Computed values

DFT-r2SCAN run on tetragonal TiNb4Si3 (space group I4/mcm, tetragonal) finished: ΔHf = -0.8 eV per atom